GGA-PBEsol gives monoclinic HgP₂ in Cm (remark: doubtful: it relaxed to a cell whose proportions differ from the given one's by over 8%) a mean electron effective mass of 0.09 electron masses.

MACE-MPA-0+D3(BJ) (machine-learned potential) gives Se substituting for Br in HfCl2Br2 in P2/c (1 in 12) a substitution energy of 1.90 eV.

r²SCAN+SOC gives a sheet of Ge₂Si₃C₅ a density of states within about 0.4 eV of the Fermi level of 0.106 states/eV per atom.

GGA-PBEsol gives Se substituting for Te (Se_{Te}) (4-fold site) in tetragonal V₄AgTe₈ in I4̄m2 (1 in 16) a lattice constant a of 7.652 Å, a lattice constant c of 10.86 Å, a mean distance from the doped site to its 4 nearest neighbours of 2.606 Å and a change in volume per atom of -1.516 %.